Computed values

We ran r2SCAN meta-GGA on cleavage through a sheet of Cu on Mo sites in the (001) plane of MoSi2 (I4/mmm) (C11b structure, 2.44 Cu per nm² or 1 per 4 primitive cells of the plane, neutral cell, cut between atomic planes 1.33 Å apart, with Si outermost on both sides) (remark: not checked against measurements) and found that its change in relaxed work of separation per Cu atom (bulk-to-surface segregation energy, negative if embrittling) is -2.18 eV, its relative change in relaxed W_sep vs. the pure crystal is -17.3 % and its relaxed W_sep (total for the two surfaces) is 4.08 J/m2.